* Nd2Cd6O9 in P-31m: DFT-r2SCAN mass per unit volume 6.43 g/cm³, signed distance to the hull of all other phases (positive above) 123 meV/atom
* PH2F3 in Imm2: r2SCAN+rVV10 mass per unit volume 2.22 g/cm³, signed distance to the hull of all other phases (positive above) 76 meV/atom, E_coh per atom 3.52 eV atom⁻¹
* beryllium telluride (BeTe) in Pnnm: r2SCAN+rVV10 mass per unit volume 4.84 g/cm³, E_coh per atom 3.58 eV atom⁻¹ [experiment: BeTe (F-43m): density 5.09 g/cm³, cohesive energy 661 kJ/mol, or 3.43 eV per atom (heats of formation)]
* CuNi3O4 in I4/mmm: r2SCAN+U mass per unit volume 6.87 g/cm³, signed distance to the hull of all other phases (positive above) 66 meV/atom, density of states at the Fermi level 0.30 per eV per atom
* SbAsTe2Se in R3m: r2SCAN+rVV10 mass per unit volume 6.12 g/cm³, signed distance to the hull of all other phases (positive above) 13 meV/atom, E_coh per atom 2.82 eV atom⁻¹
* Li2Pd2H5 in P4/mmm: DFT-PBEsol mass per unit volume 5.10 g/cm³, signed distance to the hull of all other phases (positive above) 16 meV/atom, density of states at the Fermi level 0.11 per eV per atom
* Sr3AuSn3 in C2/m: DFT-r2SCAN mass per unit volume 6.21 g/cm³, signed distance to the hull of all other phases (positive above) 12 meV/atom, E_coh per atom 3.45 eV atom⁻¹, density of states at the Fermi level 0.28 per eV per atom
* BaOs4B4 in P42/n: BEEF-vdW mass per unit volume 12.88 g/cm³, signed distance to the hull of all other phases (positive above) 87 meV/atom, density of states at the Fermi level 0.76 per eV per atom
* Ba2Pd in R-3m: DFT-r2SCAN mass per unit volume 4.55 g/cm³, signed distance to the hull of all other phases (positive above) -21 meV/atom, E_coh per atom 3.18 eV atom⁻¹, density of states at the Fermi level 0.47 per eV per atom
* Mo3N4 in P63/m: DFT-r2SCAN mass per unit volume 6.81 g/cm³, signed distance to the hull of all other phases (positive above) 148 meV/atom, E_coh per atom 5.56 eV atom⁻¹, density of states at the Fermi level 0.32 per eV per atom
* Ca2Pd6Al in Fm-3m: DFT-r2SCAN mass per unit volume 7.70 g/cm³, signed distance to the hull of all other phases (positive above) 46 meV/atom, E_coh per atom 4.30 eV atom⁻¹, density of states at the Fermi level 0.21 per eV per atom
* Ti4ZnB4 in Immm: DFT-r2SCAN mass per unit volume 5.10 g/cm³, signed distance to the hull of all other phases (positive above) 7 meV/atom, E_coh per atom 5.82 eV atom⁻¹, density of states at the Fermi level 0.33 per eV per atom
* K2CuInSb2 in Ibam: r2SCAN+rVV10 mass per unit volume 4.73 g/cm³, signed distance to the hull of all other phases (positive above) 74 meV/atom, E_coh per atom 2.74 eV atom⁻¹, density of states at the Fermi level 0.18 per eV per atom
* GaAl3As4 in P63mc: r2SCAN+rVV10 mass per unit volume 4.12 g/cm³, signed distance to the hull of all other phases (positive above) 3 meV/atom, E_coh per atom 3.88 eV atom⁻¹
* sodium metavanadate (NaVO3) in R-3: r2SCAN+rVV10 mass per unit volume 3.63 g/cm³, signed distance to the hull of all other phases (positive above) 29 meV/atom, E_coh per atom 5.41 eV atom⁻¹ [experiment: NaVO3 (β, metamunirite, Pnma): density 2.92 g/cm³ (calculated from unit cell, X-ray)]
* AlSb in Pa-3: r2SCAN+rVV10 mass per unit volume 4.62 g/cm³, signed distance to the hull of all other phases (positive above) 118 meV/atom, E_coh per atom 3.39 eV atom⁻¹ [experiment: AlSb (zincblende, F-43m): density 4.22 g/cm³, cohesive energy 165 kcal/mol, or 3.58 eV per atom]